{"compound": "Zn at an Al site of the [001] Σ5 (310) symmetric tilt grain boundary in θ-CuAl2", "system": "solute at its minimum-energy site, area per solute 0.91 nm²", "method": "r2SCAN meta-GGA", "shortest Zn-Cu distance from the solute [Å]": 2.37, "shortest Zn-Al distance from the solute [Å]": 2.64, "Bader charge on the Zn solute atom [e]": -0.31, "V_Voronoi of the Zn solute [Å^3]": 13.4}
{"compound": "zinc segregated at the Cu(001)∥TiN(001) coincidence interface", "system": "solute at its lowest-energy site, one per 0.83 nm², with TiN strained 1.5% and 1.5% to fit a 13:9 surface-cell match at 33.7° rotation", "method": "r2SCAN meta-GGA", "remark": "an idealized interface, with no sites tried inside the TiN", "shortest Zn-Cu distance from the solute [Å]": 2.47, "Bader charge on the Zn solute atom [e]": 0.32, "V_Voronoi of the Zn solute [Å^3]": 13.6}